Simulation summary

| Compound | System | Method | Remark | Result |
|---|---|---|---|---|
| amorphous In-Ga-O with In:Ga = 1:2 | O atom (neighbours Ga at 1.85 Å (which has 4 O), Ga at 1.87 Å (4 O), Ga at 2.01 Å (5 O); 1.96 Å from the defect) at an O vacancy with one H 3.4 Å away (charge +1; as H on metal; the missing O was bonded to 1 In and 3 Ga; the metals nearest to the vacant site are Ga at 1.8 Å, Ga at 2.0 Å, Ga at 2.2 Å, In at 2.7 Å and Ga at 3.3 Å) | DFT (r2SCAN) | such values missed their lab check; a learned potential made the glass | C_Q(¹⁷O) 6.32 MHz; EFG tensor asymmetry 0.21 |
| wurtzite GaN | substitutional arsenic impurity at the nitrogen site next to a substitutional manganese impurity at the gallium site, charge +1, spin 3/2, about Cs symmetry, nucleus: Ga with 4 N at 1.94 to 1.99 Å, 3.19 Å from the atom with the most spin, mean of 2 alike | PBEsol on HSE06 geometries | the isotropic part lacks core polarization | isotropic hyperfine parameter a(⁶⁹Ga) 13.9 MHz; axial hyperfine coupling constant b of ⁶⁹Ga (with A∥ = a + 2b) 0.76 MHz |
| a-In–Ga–Zn–O with cation ratio In:Ga:Zn = 1:4:1 | O atom (bonded to 2 In and 2 Ga; to 1 In and 2 Ga without the defect; 3.33 Å from the defect) at an O vacancy holding one H (charge +1; as H on metal; the missing O was bonded to 1 In, 2 Ga and 1 Zn; nearest metals Ga at 1.8 Å, In at 2.3 Å, Ga at 2.8 Å, Zn at 2.9 Å and Zn at 3.2 Å) | LAK on r2SCAN geometries | such values missed their lab check; a learned potential made the glass | C_Q(¹⁷O) 3.90 MHz |
| the reaction SiH4* → SiH3* + H* on Si-terminated NbSi2(10-12) precovered with 16.9 Nb per nm² | 1.53 nm² cell | rev-vdW-DF2 | this method missed its lab check on clean surfaces' barriers; the surface itself rearranges; the layer rearranges into a lower form than its reference; an adsorbed state may be short-lived; it may split as it lands; counts from the reactant's rearranged layer; the layer is metastable | activation energy from the adsorbed reactant 0.01 eV |
| a bilayer of MoSiGeN4 (N-Ge-N-Mo-N-Si-N from the bottom) on WSi2N4 in AbBcBbA CbBaBbC stacking | sites lettered from the bottom, anions in capitals, strained to a common lattice | optB86b-vdW | not checked against measurements | relative stacking energy, referenced to AbBcBbA BaAcAaB 35.26 meV per unit cell; d_int (distance between the layers' facing atomic planes) 3.039 Å; electrostatic potential jump from the vacuum below to the vacuum above 540.6 mV; interlayer C-mode frequency (rigid-layer approximation) 9.3 cm-1; interlayer breathing mode frequency in the rigid-layer approximation 26.9 cm-1 |
| surface obtained by adding 4.8 F atoms per nm² to bare Mo(110) | recoil ejection of MoF2 from the surface, single trajectory, E_recoil = 10.04 eV, whole-group kick of MoF2 (shared ligands counted) outward along the surface normal, 10 Mo-Mo + 4 F-Mo anchoring bonds, Mo depth 1.37 Å below the highest atom, 0.84 nm² cell at 0 K | r2SCAN molecular dynamics | - | vertical displacement of MoF2 at 161.02 fs 3.50 Å; vertical displacement of MoF2 at 203.51 fs 4.00 Å |
| the gas-phase ligand exchange SnH3Cl + SiH4 → SnH4 + SiH3Cl | - | transition-state theory with Eckart tunneling on r2SCAN-D4//ωB97X-D3(BJ) | not checked against measurements | log10 k at 100 °C (high-pressure limit, k in cm³ molecule⁻¹ s⁻¹) -32.8; log10 k at 200 °C (high-pressure limit, k in cm³ molecule⁻¹ s⁻¹) -28.4; log10 k at 300 °C (high-pressure limit, k in cm³ molecule⁻¹ s⁻¹) -25.5; log10 k at 400 °C (high-pressure limit, k in cm³ molecule⁻¹ s⁻¹) -23.5 |
| surface obtained by adding 3.6 O atoms per nm² to bare Al(111) | recoil ejection of Al from the surface, surface-normal outward recoil, E_r = 6.779 eV, Al with 6 Al-Al / 2 Al-O bonds to the surface, 0.61 Å below the topmost atom, lateral cell 0.83 nm², 0 K, one trajectory | r2SCAN molecular dynamics | - | potential energy gain after 66.47 fs 4.61 eV; potential energy gain after 83.8 fs 5.27 eV; potential energy gain after 104.8 fs 5.38 eV; potential energy gain after 128.79 fs 5.57 eV |
| bare θ-TaN(0001), ending in Ta | Si atom (in C4H12NSi; bonded to N and 2 C, and to 2 Ta of the surface) of reacted SiMe2(NMe2)2 (split into C4H12NSi (on Ta) and C2H6N (on Ta)), coverage 1.12 per nm² | r2SCAN+rVV10 | the surface is metastable, as it has a lower form; other products may be lower | silicon–nitrogen bond length 1.85 Å; min. Si-C bond distance 1.91 Å; maximum Si–C bond length 1.92 Å; shortest Si–Ta bond length to the surface 2.72 Å; Si-Ta bond length to surface (max) 2.74 Å; height relative to the topmost heavy atom of the surface before adsorption 2.2 Å |
| zinc blende ZnO co-doped with 4.17% Na and 4.17% Ga on the cation sites | zero stress, one Zn44Na2Ga2O48 special quasirandom structure (SQS) | r2SCAN+rVV10 | not checked against measurements | energy difference from the wurtzite phase, E − E_wurtzite 27.8 meV per formula unit |
| bare (0001) β-Si3N4 | surface Si atom (bonded to 3 N, and to C of the adsorbate; 0.2 Å below the adsorbate-free surface's top heavy atom) beside intact adsorbed hexafluorobutadiene, coverage 0.67 × 10¹⁴ cm⁻² | r2SCAN ΔSCF on r2SCAN+rVV10 geometries | its lab check passed, but had no case like this; the surface is metastable, as it has a lower form; at best metastable, as a reacted form is lower | Si 2p3/2 BE (vs. E_vac of the adsorbate-free surface, one-point calibration to experiment) 106.27 eV; Si 2p3/2 core-level shift with respect to the substrate line -0.54 eV; Si 2p3/2 BE shift from the substrate line (initial-state part only) -0.54 eV; final-state (screening) contribution to the Si 2p3/2 binding energy shift from the substrate line 0.00 eV |
| sapphire (Al2O3) | substitutional gallium impurity at the aluminum site next to a substitutional lanthanum impurity at the aluminum site, charge -1, spin 1/2, about C1 symmetry, nucleus: O with 3 Al at 1.82 to 1.94 Å, 1 Ga at 2.13 Å and 1 La at 2.80 Å, 2.13 Å from the atom with the most spin | hybrid DFT (HSE06) | this charge is never the stable one | ¹⁷O principal hyperfine coupling constant (smallest in magnitude) -163 MHz; intermediate-magnitude principal value of the ¹⁷O hyperfine tensor -163 MHz; ¹⁷O principal hyperfine coupling constant (largest in magnitude) -215 MHz; core-polarization contribution to the ¹⁷O isotropic hyperfine coupling constant 11.4 MHz |